Computed values

Formula; Space group; System; Functional; Remark; Result
alpha-quartz SiO2; P3221; interstitial O, charge 0, atom: Si with 4 O at 1.61 to 1.62 Å, 4.3 Å from the defect; r2SCAN meta-GGA; -; "net Bader charge on Si in the ground state 3.23 e; Δq_Bader(Si) relative to the pristine bulk 0.00 e"
Si(100)-(2×1), with one H on each dimer atom; -; "surface Si atom (bonded to H and 2 Si, and to Si of the adsorbate; 0.1 Å above the adsorbate-free surface's top heavy atom; one of 2 alike) beside reacted SiH2 (inserted into a surface Si-Si bond), coverage 0.85 per nm²"; r2SCAN on r2SCAN+rVV10 geometries; other products may be lower; "Si Bader charge (ground state) 0.67 e; net Bader charge of the core-ionized silicon atom, core-hole charge included -0.79 e"
clean (0001) surface of β-Si3N4; -; "Si atom (in Cl3Si; bonded to 3 Cl, and to N of the surface) of reacted SiCl4 (split into Cl3Si (on N and Si) and Cl (on Si)), θ = 0.67 nm⁻²"; r2SCAN on r2SCAN+rVV10 geometries; "the surface is metastable, as it has a lower form; other products may be lower"; "Si Bader charge (ground state) 2.93 e; net Bader charge of the core-ionized silicon atom, core-hole charge included 2.46 e; number of electrons gained by the adsorbate on core-hole formation from Bader analysis, which overestimates the charge transfer 0.46"
clean NiSi(010) slab (Miller indices referred to the Pnma cell with b shortest); -; "surface Si atom (bonded to 4 Ni and Si, and to F of the adsorbate; 0.1 Å above the adsorbate-free surface's top heavy atom) beside reacted SiMe3F (split into C3H9Si (on Si) and F (on Si)), θ = 0.89 nm⁻²"; r2SCAN on r2SCAN+rVV10 geometries; "the thin slab distorts; the surface is metastable, as it has a lower form; other products may be lower"; "Si Bader charge (ground state) 1.04 e; net Bader charge of the core-ionized silicon atom, core-hole charge included 0.38 e"